Computed values

TaCdAgS4 in #23 was studied in r2SCAN+rVV10, where its magnetization M equals 0.0 μ_B/atom.
Within r2SCAN, TaH in #180 is found to have a magnetization M of 0.0 μ_B/atom.
Within r2SCAN, Be2RuSi in #139 is found to have a magnetization M of 0.0 μ_B/atom.
Within r2SCAN, CdLiPSe4 in #82 is found to have a magnetization M of 0.0 μ_B/atom.